Computed values

PBE run on In [I4/mmm, No. 139], (001) surface, 4.6 Å thin film (remark: doubtful) finished: DOS within ~0.2 eV of EF = 0.819 states/eV per atom
PBE run on C40 NbSi2, (0001) surface, 11.0 Å thin film finished: DOS within ~0.2 eV of EF = 0.757 states/eV per atom
optB86b-vdW run on Cu3Au-type Pt3Mn finished: DOS within ~0.2 eV of EF = 0.806 states/eV per atom, ⟨vF⟩ = 4.096 10⁵ m/s, spin polarisation near the Fermi level = 27.63 %, largest on-site spin moment = 3.661 μB [experimental value: ordered moment 3.6 μB (for Mn)]
PBE run on SnZnTi2 [Pmmm, No. 47], (110) surface, 4.7 Å thin film finished: DOS within ~0.2 eV of EF = 1.339 states/eV per atom